compound & symmetry & case & theory & remark & result \\
\hline
LiSr$_3$NbO$_6$ & R$\bar{3}$c & - & r2SCAN+D3(BJ) & - & elastic modulus C$_{33}$ 188.3 GPa; elastic modulus C$_{44}$ 44.75 GPa; Poisson's ratio (Hill) 0.281; aggregate compressional wave velocity V$_P$ 5.943 km s⁻¹; isotropic aggregate V$_S$ 3.280 km s⁻¹; Debye temperature (elastic) 452.6 K \\
HfTa$_3$O$_8$ & P4/mmm & - & SevenNet-0 (machine-learned potential) & without LO-TO splitting & highest Γ-point phonon frequency 567 cm^-1 \\
GeSi2 & C2/c & - & DFT-HSE06 & - & calculated energy band gap 1.01 eV \\
MgBi2 & Cmcm & - & WC & - & average DOS within approximately ±0.2 eV of the Fermi level 0.527 states/eV per atom \\
KNa$_2$LiO$_2$ & I4mm & - & DFT-PBEsol & - & average volume per atom 16.3 Å^3/atom \\
NiAlF5 & C2/m & -0.8% biaxial strain in the (001) plane & PBEsol+U & - & maximum local spin moment 1.804 μ_B; ΔE vs. the undeformed cell 1.344 meV/atom; average in-plane stress (σ$_{xx}$ + σ$_{yy}$)/2 (tensile > 0) -2.372 GPa \\
NaNbO$_2$ & P6$_3$/mmc & - & PET-OMAD-S (machine-learned potential) & - & polycrystalline shear modulus in the Voigt-Reuss-Hill approximation 92.66 GPa; E$_{Hill}$ 230.1 GPa; elastic modulus C$_{11}$ 332.7 GPa; elastic modulus C$_{12}$ 113.8 GPa; elastic modulus C$_{13}$ 66.01 GPa; elastic modulus C$_{33}$ 219.9 GPa \\
La$_2$Si$_3$N$_4$O$_3$ & P$\bar{4}$2$_1$m & - & MACE-MPA-0 (machine-learned potential) & without LO-TO splitting & highest Γ-point phonon frequency 1013 cm^-1 \\